First-principles data

When Y4Ga2Al (space group R-3m, #166) is calculated with DFT-LDA, the average volume per atom is 23.6 Å³ per atom.
We ran ωB97X on KGa2F7 (space group Cmmm) and found that its computed VBM–CBM gap is 11.76 eV.